r2SCAN gives rubidium dysprosium sulfate in Pnna, no. 52 a field gradient Vzz (Rb) of 2.08 ×10²¹ V/m², a field gradient's asymmetry (Rb) of 0.77, a quadrupole coupling size (Rb) of 6.72 MHz, a highest NQR line (Rb) of 3.68 MHz, a field gradient Vzz (S) of 0.66 ×10²¹ V/m² and a field gradient's asymmetry (S) of 0.33.

r2SCAN predicts that La5Ru2Pd in I4/mcm, no. 140 has a field gradient Vzz (Ru) of -4.49 ×10²¹ V/m², a field gradient's asymmetry (Ru) of 0.36, a quadrupole coupling size (Ru) of 49.9 MHz, a highest NQR line (Ru) of 14.6 MHz, a field gradient Vzz (Pd) of -3.81 ×10²¹ V/m² and a field gradient's asymmetry (Pd) of 0.00.

r2SCAN gives AgTaWO6 in R3, no. 146 a field gradient Vzz (W) of 5.38 ×10²¹ V/m² and a field gradient's asymmetry (W) of 0.00.

r2SCAN+rVV10 predicts that C14H18N12NiO8 in P-1, no. 2 has a field gradient Vzz (Ni) of 2.13 ×10²¹ V/m², a field gradient's asymmetry (Ni) of 0.23, a quadrupole coupling size (Ni) of 8.33 MHz and a highest NQR line (Ni) of 4.20 MHz.

r2SCAN+rVV10 gives SrNpAs2 in R-3m, no. 166 a field gradient Vzz (Sr) of -2.24 ×10²¹ V/m², a field gradient's asymmetry (Sr) of 0.00, a quadrupole coupling size (Sr) of 16.5 MHz, a highest NQR line (Sr) of 2.76 MHz, a field gradient Vzz (As) of -1.94 ×10²¹ V/m² and a field gradient's asymmetry (As) of 0.00.

r2SCAN predicts that KLa2NbO6 in C2/m, no. 12 has a field gradient Vzz (K) of 2.05 ×10²¹ V/m², a field gradient's asymmetry (K) of 0.58, a quadrupole coupling size (K) of 2.99 MHz, a highest NQR line (K) of 1.58 MHz, a field gradient Vzz (Nb) of 8.94 ×10²¹ V/m² and a field gradient's asymmetry (Nb) of 0.04.

r2SCAN predicts that AgTi3S6 in P-31c, no. 163 has a field gradient Vzz (Ag) of -1.70 ×10²¹ V/m², a field gradient's asymmetry (Ag) of 0.00, a field gradient Vzz (S) of 2.61 ×10²¹ V/m², a field gradient's asymmetry (S) of 0.28, a quadrupole coupling size (S) of 4.37 MHz and a highest NQR line (S) of 2.22 MHz.

r2SCAN gives Ba2MgIn3 in Cm, no. 8 a field gradient Vzz (Mg) of 0.57 ×10²¹ V/m², a field gradient's asymmetry (Mg) of 0.01, a quadrupole coupling size (Mg) of 2.73 MHz and a highest NQR line (Mg) of 0.819 MHz.

r2SCAN predicts that Na3Sm2YS6 in C2/m has a field gradient Vzz (Y) of 1.14 ×10²¹ V/m² and a field gradient's asymmetry (Y) of 0.14.

r2SCAN+rVV10 predicts that C4H14N2O11S2U in C2/c, no. 15 has a field gradient Vzz (N) of -2.47 ×10²¹ V/m², a field gradient's asymmetry (N) of 0.80, a quadrupole coupling size (N) of 1.22 MHz, a highest NQR line (N) of 1.16 MHz, a field gradient Vzz (U) of 104 ×10²¹ V/m² and a field gradient's asymmetry (U) of 0.11.

r2SCAN+U predicts that MnTaMoO6 in P4_2nm, no. 102 has a field gradient Vzz (Mn) of -4.48 ×10²¹ V/m², a field gradient's asymmetry (Mn) of 0.51, a quadrupole coupling size (Mn) of 35.7 MHz, a highest NQR line (Mn) of 10.2 MHz, a field gradient Vzz (Ta) of -23.9 ×10²¹ V/m² and a field gradient's asymmetry (Ta) of 0.91.

r2SCAN predicts that La3Ni2Al3 in Cmcm, no. 63 has a field gradient Vzz (Ni) of 3.19 ×10²¹ V/m², a field gradient's asymmetry (Ni) of 0.04, a quadrupole coupling size (Ni) of 12.5 MHz and a highest NQR line (Ni) of 6.26 MHz.

r2SCAN gives Hf4GaC2S in P-6m2, no. 187 a field gradient Vzz (S) of 3.65 ×10²¹ V/m², a field gradient's asymmetry (S) of 0.00, a quadrupole coupling size (S) of 6.12 MHz and a highest NQR line (S) of 3.06 MHz.

r2SCAN predicts that Ba2Pd6SnB in R-3m, no. 166 has a field gradient Vzz (Ba) of -0.44 ×10²¹ V/m², a field gradient's asymmetry (Ba) of 0.00, a quadrupole coupling size (Ba) of 2.53 MHz, a highest NQR line (Ba) of 1.27 MHz, a field gradient Vzz (Pd) of -5.81 ×10²¹ V/m² and a field gradient's asymmetry (Pd) of 0.47.

r2SCAN+rVV10 predicts that CsHgRhCl6 in P312 has a field gradient Vzz (Cs) of -7.65 ×10²¹ V/m², a field gradient's asymmetry (Cs) of 0.00, a quadrupole coupling size (Cs) of 0.634 MHz, a highest NQR line (Cs) of 0.136 MHz, a field gradient Vzz (Rh) of 0.46 ×10²¹ V/m² and a field gradient's asymmetry (Rh) of 0.00.

r2SCAN predicts that BiTiSbO6 in P312, no. 149 has a field gradient Vzz (O) of 6.38 ×10²¹ V/m², a field gradient's asymmetry (O) of 0.88, a quadrupole coupling size (O) of 3.95 MHz and a highest NQR line (O) of 1.07 MHz.

r2SCAN gives HfMn2 in R-3m, no. 166 a field gradient Vzz (Hf) of -6.29 ×10²¹ V/m², a field gradient's asymmetry (Hf) of 0.00, a quadrupole coupling size (Hf) of 513 MHz and a highest NQR line (Hf) of 110 MHz.

r2SCAN+rVV10 gives Na2BaVSe4 in I-42m, no. 121 a field gradient Vzz (Na) of 1.62 ×10²¹ V/m², a field gradient's asymmetry (Na) of 0.00, a quadrupole coupling size (Na) of 4.08 MHz, a highest NQR line (Na) of 2.04 MHz, a field gradient Vzz (Ba) of -5.97 ×10²¹ V/m² and a field gradient's asymmetry (Ba) of 0.00.

r2SCAN predicts that Y4RhS3 in Cmmm has a field gradient Vzz (Rh) of -3.79 ×10²¹ V/m² and a field gradient's asymmetry (Rh) of 0.15.

r2SCAN gives FeNiPt6 in P4/mmm a field gradient Vzz (Fe) of -0.42 ×10²¹ V/m², a field gradient's asymmetry (Fe) of 0.00, a field gradient Vzz (Ni) of -9.58 ×10²¹ V/m², a field gradient's asymmetry (Ni) of 0.00, a quadrupole coupling size (Ni) of 37.5 MHz and a highest NQR line (Ni) of 18.8 MHz.

r2SCAN predicts that SrZr4N6 in Cmcm has a field gradient Vzz (Sr) of -5.41 ×10²¹ V/m², a field gradient's asymmetry (Sr) of 0.91, a quadrupole coupling size (Sr) of 39.9 MHz and a highest NQR line (Sr) of 6.18 MHz.

r2SCAN predicts that Au3Sn2Sb in C2/c, no. 15 has a field gradient Vzz (Sn) of -11.1 ×10²¹ V/m², a field gradient's asymmetry (Sn) of 0.54, a field gradient Vzz (Sb) of -17.6 ×10²¹ V/m², a field gradient's asymmetry (Sb) of 0.77, a quadrupole coupling size (Sb) of 232 MHz and a highest NQR line (Sb) of 63.7 MHz.

r2SCAN gives KMoO2F3 in Imma, no. 74 a field gradient Vzz (K) of 2.02 ×10²¹ V/m², a field gradient's asymmetry (K) of 0.82, a quadrupole coupling size (K) of 2.95 MHz, a highest NQR line (K) of 1.63 MHz, a field gradient Vzz (Mo) of -6.85 ×10²¹ V/m² and a field gradient's asymmetry (Mo) of 0.53.

r2SCAN gives tricopper silicide in Pm-3m, no. 221 a field gradient Vzz (Cu) of -3.06 ×10²¹ V/m², a field gradient's asymmetry (Cu) of 0.00, a quadrupole coupling size (Cu) of 16.3 MHz, a highest NQR line (Cu) of 8.13 MHz and a field gradient Vzz (Si) of 0.00 ×10²¹ V/m².

r2SCAN+rVV10 gives Rb2CuHCl6 in I4/mmm, no. 139 a field gradient Vzz (Rb) of 0.30 ×10²¹ V/m², a field gradient's asymmetry (Rb) of 0.00, a quadrupole coupling size (Rb) of 0.977 MHz, a highest NQR line (Rb) of 0.488 MHz, a field gradient Vzz (Cu) of -13.9 ×10²¹ V/m² and a field gradient's asymmetry (Cu) of 0.00.

r2SCAN+U predicts that Ba2NiPaO6 in Fm-3m, no. 225 has a field gradient Vzz (Ba) of 0.00 ×10²¹ V/m², a field gradient Vzz (Ni) of 0.00 ×10²¹ V/m², a field gradient Vzz (Pa) of 0.00 ×10²¹ V/m², a field gradient Vzz (O) of 4.98 ×10²¹ V/m², a field gradient's asymmetry (O) of 0.00 and a quadrupole coupling size (O) of 3.08 MHz.

r2SCAN gives TbAuSn in P6_3mc, no. 186 a field gradient Vzz (Sn) of 9.55 ×10²¹ V/m² and a field gradient's asymmetry (Sn) of 0.00.

r2SCAN predicts that LiBi(CO3)2 in R-3, no. 148 has a field gradient Vzz (Li) of -0.023 ×10²¹ V/m², a field gradient's asymmetry (Li) of 0.00, a quadrupole coupling size (Li) of 0.022 MHz, a highest NQR line (Li) of 0.011 MHz, a field gradient Vzz (Bi) of -5.01 ×10²¹ V/m² and a field gradient's asymmetry (Bi) of 0.00.

r2SCAN predicts that La2Fe3B5 in C2, no. 5 has a field gradient Vzz (La) of -20.4 ×10²¹ V/m², a field gradient's asymmetry (La) of 0.34, a quadrupole coupling size (La) of 102 MHz and a highest NQR line (La) of 21.5 MHz.

r2SCAN+rVV10 predicts that ZrSnSe3 in C2/m has a field gradient Vzz (Zr) of 3.11 ×10²¹ V/m², a field gradient's asymmetry (Zr) of 0.16, a quadrupole coupling size (Zr) of 13.3 MHz, a highest NQR line (Zr) of 3.95 MHz, a field gradient Vzz (Sn) of -13.2 ×10²¹ V/m² and a field gradient's asymmetry (Sn) of 0.36.

r2SCAN predicts that La4CoSn2 in P2_1/m, no. 11 has a field gradient Vzz (Co) of 14.5 ×10²¹ V/m², a field gradient's asymmetry (Co) of 0.17, a quadrupole coupling size (Co) of 147 MHz and a highest NQR line (Co) of 31.4 MHz.

r2SCAN+rVV10 gives SmGaSb2 in C222_1, no. 20 a field gradient Vzz (Ga) of -6.61 ×10²¹ V/m², a field gradient's asymmetry (Ga) of 0.23, a quadrupole coupling size (Ga) of 27.3 MHz and a highest NQR line (Ga) of 13.8 MHz.